DFT results

We ran r2SCAN+rVV10 on the reaction Zn(CH3)2(g) → ZnCH3* + CH3* (dissociative adsorption; ZnCH3 goes to the Sb atom and CH3 to the In atom) at two bonded surface atoms (bare In and bare Sb) on clean InSb(110) surface (1.80 nm² simulation cell) and found that its Zn-Sb distance at the transition state (a bond that the reaction forms) is 2.64 Å, its C-In distance at the transition state (a bond that the reaction forms) is 2.32 Å, its Zn-C distance at the transition state (a bond that the reaction breaks) is 2.38 Å and its lower bound on the transition state's imaginary frequency is 66 cm-1.